Calculated properties

ωB97M-V//ωB97X-D3(BJ) predicts that gaseous ZrCl2(NH2) (name: amidodichlorozirconium) has a Zr 4d AO contribution to the excess-electron MO (optimized anion) of 59 %, a Zr 5s AO contribution to the excess-electron MO (optimized anion) of 36 % and an RMS radius of the excess-electron orbital in the relaxed anion of 2.0 Å.

ωB97M-V//ωB97X-D3(BJ) gives gaseous ZrCl3(NH2) (name: amidotrichlorozirconium) a Zr 4d AO contribution to the excess-electron MO (optimized anion) of 73 %, a Cl 3p AO contribution to the excess-electron MO (optimized anion) of 11 %, a Zr 5s AO contribution to the excess-electron MO (optimized anion) of 6 %, an excess-electron orbital weight outside the occupied free-atom shells (relaxed anion) of 8 % and an RMS radius of the excess-electron orbital in the relaxed anion of 1.6 Å.

ωB97M-V//ωB97X-D3(BJ) gives gaseous ZrCp(NMe2) (name: (cyclopentadienyl)(dimethylamido)zirconium) (remark: a ground state's spin is unsure) a Zr 4d AO contribution to the excess-electron MO (optimized anion) of 67 %, a C 2p AO contribution to the excess-electron MO (optimized anion) of 11 %, a Zr 5s AO contribution to the excess-electron MO (optimized anion) of 9 %, an excess-electron orbital weight outside the occupied free-atom shells (relaxed anion) of 12 % and an RMS radius of the excess-electron orbital in the relaxed anion of 2.2 Å.